Calculated properties

Within a mean-field microkinetic model on optB88-vdW//rev-vdW-DF2 (worse than guessing on published processes), thermal atomic layer deposition of NiSi from Ni(CH₂CHCH₂)₂ followed by SiH₃N(CH₃)₂ on the mixed Ni/Si-terminated NiSi(111) surface (doses: 10 Pa for 2 s then 100 Pa for 10 s, with 5 s purges) (remark: this model missed its lab check; growth from the precursor alone may be false; the model has no sink for the precursor's carbon, so any that stays limits growth; self-limited growth, off the film's composition, with solid C favoured) is found to have a net growth per cycle (GPC) of Ni at 300 °C of 1.8 atoms/nm² and a net growth per cycle (GPC) of Si at 300 °C of 3.6 atoms/nm².
Within a mean-field microkinetic model on optB88-vdW//rev-vdW-DF2 (worse than guessing on published processes), the NiSi₂ film grown by thermal ALD from sequential NiCl₂ and SiH₃N(CH₃)₂ exposures, in that order, on Si-terminated NiSi₂(111) (doses: 10 Pa for 2 s then 100 Pa for 10 s, with 5 s purges) (remark: this model missed its lab check; growth from the precursor alone may be false; some by-products' volatility is assumed; saturation is unsure, as dense layers rebuild the surface; self-limited growth; the amount may depend on the film's assumed reach) is found to have a net growth per cycle (GPC) of Ni at 200 °C of 23 atoms/nm², a net growth per cycle (GPC) of Si at 200 °C of 47 atoms/nm², a net growth per cycle (GPC) of Ni at 300 °C of 30 atoms/nm² and a net growth per cycle (GPC) of Si at 300 °C of 60 atoms/nm².
Within a mean-field microkinetic model on r²SCAN+rVV10//rev-vdW-DF2 (worse than guessing on published processes), thermal ALD of Ni2Si on Ni-terminated δ-Ni2Si(100) (axes b < a < c) from Ni(iPr-amd)2, then SiH2I2 (doses: 10 Pa for 2 s then 100 Pa for 10 s, with 5 s purges, iPr-amd: N,N'-diisopropylacetamidinate) (remark: this model missed its lab check; growth from the precursor alone may be false; the model has no sink for the precursor's carbon, so any that stays limits growth; some by-products' volatility is assumed; saturation is unsure, as dense layers rebuild the surface; no growth of Ni2Si, with solid C favoured; that may be false, as this functional puts deposition too far uphill) is found to have a net growth per cycle (GPC) of Ni at 200 °C of 0.013 atoms/nm² and a net growth per cycle (GPC) of Si at 200 °C of 0.026 atoms/nm².